amorphous SiO2 with 4.1 OH per nm², C atom (in a molecule with no bond to the surface; bonded to 2 H and 2 C) of intact adsorbed EtCOOH, coverage 0.69 per nm² | r2SCAN+rVV10 (remark: one small patch, and a learned potential made the glass; the surface is metastable, as it has a lower form) | minimum C–H bond length: 1.09 angstrom | largest bond length d(C–H): 1.10 angstrom | length of the shortest carbon–carbon bond: 1.50 angstrom | longest C–C bond: 1.52 angstrom | height relative to the topmost heavy atom of the surface before adsorption: -1.1 angstrom